compound	system	method	remark	result
a free-standing (-101) film of 8 cation layers cut from monoclinic (P21/c) ZrO2	1×2 cell, bare	one-shot HSE06 on r²SCAN+rVV10 orbitals and geometries	not checked against measurements; the k-mesh can miss a band edge	bulk-referenced electron affinity (average of the two surfaces) 2.09 eV
freestanding (010)-oriented Hf0.5Zr0.5O2 thin film 2 cation layers thick, cut from the ferroelectric orthorhombic Pca2_1 phase	polar axis: c, ordering: alternate Hf and Zr planes, adsorbate loading per face: 2 H2O per 27 Å²	HSE06 on r²SCAN+rVV10 geometries	not checked against measurements; sensitive to the arrangement of H; the k-mesh can miss a band edge	bulk-referenced electron affinity (average of the two surfaces) 2.08 eV
a free-standing (100) film of 6 cation layers cut from antipolar orthorhombic (Pbca) HfO2	indexed on a 10.0 × 5.2 × 5.0 Å cell, with 2 H2O taken up on each face per 26 Å² cell	HSE06 on r²SCAN+rVV10 geometries	not checked against measurements; sensitive to the arrangement of H; the k-mesh can miss a band edge	bulk-referenced electron affinity (average of the two surfaces) 2.09 eV
free-standing rutile (P42/mnm) TiO2(101) slab with 5 cation layers	uncovered surfaces	one-shot HSE06 on r²SCAN+rVV10 orbitals and geometries	not checked against measurements; one-shot gaps come out too wide in this compound; the k-mesh can miss a band edge	electron affinity referenced to the mean vacuum level of the two surfaces 3.62 eV; computed electronic band gap (counting any surface states) 3.98 eV